{"compound": "bare Ru(0001) versus amorphous Si3N4 with 4.3 NH2 and 4.3 NH per nm²", "system": "initial uptake of bis(ethylcyclopentadienyl)ruthenium after the inhibitor diethyl sulfide (100 Pa; a layer with a one-molecule gap in each cell wherever it stays), precursor at 10 Pa", "method": "transition-state theory on rev-vdW-DF2//r2SCAN+rVV10 (no better than guessing on published processes)", "remark": "this method missed its lab check on sticking probabilities; first steps on ideal surfaces, not a film's selectivity; one patch of a glass that a learned potential made; the slab has a lower form; this approach missed its lab check on selectivity; uptake on Ru(0001) is rough; uptake on Si3N4 is rough", "log10(R_Ru(0001)/R_Si3N4) for uptake at 150 °C": 22.8, "log10(R_Ru(0001)/R_Si3N4) for uptake at 250 °C": 18.5, "log10(R_Ru(0001)/R_Si3N4) for uptake at 350 °C": 15.5}